Computed values

We ran r²SCAN on HSE06 geometries on O at the N position (O_{N}) in c-boron nitride (charge 0, spin 1/2, about Td symmetry, nucleus: B with 4 N at 1.56 to 1.57 Å, 2.56 Å from the atom with the most spin, mean of 12 alike) (remark: this charge is never the stable one; may not be the lowest state of this charge; not fully relaxed; the cell is far too small for this state; in a test radical the isotropic part was over 25% off the all-electron value) and found that its isotropic ¹¹B hyperfine coupling constant is 1.59 MHz and its dipolar hyperfine coupling T of ¹¹B (A∥ = a_iso + 2T) is 0.66 MHz.